C3BrN (P21/m) by r²SCAN+D3(BJ) -> formation enthalpy 0.7 eV per atom
W2Sn3S6Se4 (P3m1) by rev-vdW-DF2 -> formation enthalpy -0.4 eV per atom
tetragonal ZnAgPtPd (I4/mmm, no. 139) by PET-OMAD-S (machine-learned potential) -> formation enthalpy -0.3 eV per atom
tetragonal AlCs3F6 (I4/mmm, no. 139) by vdW-DF-cx (remark: doubtful: it includes the strain energy of another functional's geometry) -> formation enthalpy -3.4 eV per atom
Ti2Zr2Se7Te (Pm) by vdW-DF (remark: doubtful: it includes the strain energy of another functional's geometry) -> formation enthalpy -1.2 eV per atom
monoclinic Sn4Cu2La3 (C2/m, no. 12) by HSE06 -> formation enthalpy -0.8 eV per atom
cubic BiTi (P2_13, no. 198) by PBEsol -> formation enthalpy -0.2 eV per atom
hexagonal C40 TiSi2 by r2SCAN -> formation enthalpy -0.5 eV per atom; vs observed: TiSi2 (orthorhombic, Fddd): formation enthalpy = -42.9 kcal/mol
hexagonal RhCu3 (P6_3/mmc, no. 194) by r2SCAN -> formation enthalpy 0.0 eV per atom
rhombohedral Ga4Pd2Sc (R-3m, no. 166) by r2SCAN -> formation enthalpy -0.6 eV per atom
hexagonal NiHf6As2 (P-62m, no. 189) by SevenNet-l3i5 (machine-learned potential) -> formation enthalpy -0.7 eV per atom
trigonal WTa3Si2C6 (P3m1, no. 156) by r2SCAN -> formation enthalpy 0.0 eV per atom
monoclinic CuNpS2 (P2_1/c, no. 14) by LDA -> formation enthalpy -0.9 eV per atom
triclinic Si20H46N2O2Zn2 (P-1, no. 2) by rVV10 -> formation enthalpy -0.1 eV per atom
cubic TaYMgSrO6 (F-43m, no. 216) by SCAN+rVV10 -> formation enthalpy -3.3 eV per atom
monoclinic Au4Mo (C2/m, no. 12) by r2SCAN (remark: doubtful: it includes the strain energy of another functional's geometry) -> formation enthalpy 0.3 eV per atom